Calculations on Ga5As2Sb3 in Imm2 (in the Al5As2Sb3 lattice) with r2SCAN yield a lowest optical-branch frequency at the BZ center (negative for an imaginary mode) of 53.15 1/cm.

Calculations on BaZrF6 in Cmme (biaxially strained by +3% in the (001) plane) with PET-OMat-S (machine-learned potential) yield a lowest optical-branch frequency at the BZ center (negative for an imaginary mode) of -32.81 1/cm.

With r²SCAN+rVV10, we obtain for HfPt2SSe5 in P3m1 a lowest optical-branch frequency at the BZ center (negative for an imaginary mode) of 21.26 1/cm.

With PBEsol, we obtain for Pb4MgTeSe4 in I4/m (in the Pb4CdTeSe4 lattice) a lowest optical-branch frequency at the BZ center (negative for an imaginary mode) of 39.80 1/cm.

With r2SCAN, we obtain for SrZnCdF6 in P312 (biaxially strained by -1% in the (0001) plane) a lowest optical-branch frequency at the BZ center (negative for an imaginary mode) of 55.45 1/cm, an average high-frequency dielectric constant of 2.203, a long-wavelength index of refraction (isotropic average) of 1.484 and a birefringence (n_e − n_o) of -0.033.

With PBEsol, we obtain for BaLa2ZnTe5 in I4/mcm a lowest optical-branch frequency at the BZ center (negative for an imaginary mode) of 36.99 1/cm.

Calculations on zinc-blende CdTe in F-43m (+3% shear strain between [001] and [110]) with optB88-vdW yield a lowest optical-branch frequency at the BZ center (negative for an imaginary mode) of 132.7 1/cm.

With PBEsol, we obtain for ZnTl2SnAs4 in I-42m a lowest optical-branch frequency at the BZ center (negative for an imaginary mode) of 38.60 1/cm.

Calculations on Sc2Ag3 in I4/mmm with r2SCAN yield a lowest optical-branch frequency at the BZ center (negative for an imaginary mode) of 89.70 1/cm, a c-axis ρ_e-ph at 300 K of 20.81 μΩ·cm, an electron-phonon coupling constant λ of 0.316 and an electron mean free path (EMFP) at 300 K of 6.881 nm.

With HSE06, we obtain for CsNaOsO4 in I-4 (in the RbNaOsO4 lattice) a lowest optical-branch frequency at the BZ center (negative for an imaginary mode) of 77.14 1/cm.

Calculations on Ag2Cu3Al2 in C2/m (under uniaxial strain of -3% in the [001] direction, other dimensions fixed) with PBEsol yield a lowest optical-branch frequency at the BZ center (negative for an imaginary mode) of 85.48 1/cm.

Calculations on TiIrCoGe in I-4m2 with PBEsol yield a lowest optical-branch frequency at the BZ center (negative for an imaginary mode) of 117.9 1/cm.

Calculations on NiCuAl2 in Fm-3m with HSE12s yield a lowest optical-branch frequency at the BZ center (negative for an imaginary mode) of 138.7 1/cm.

Calculations on WRh3Al4 in Pmmm with HSE06 yield a lowest optical-branch frequency at the BZ center (negative for an imaginary mode) of 94.22 1/cm.

Calculations on W3Si4 in I4/mmm (+2.25% shear, axes [110] and [001]) with PBEsol yield a lowest optical-branch frequency at the BZ center (negative for an imaginary mode) of 127.6 1/cm.

With PBEsol, we obtain for ScHf3O2S2 in P3m1 a lowest optical-branch frequency at the BZ center (negative for an imaginary mode) of 64.32 1/cm.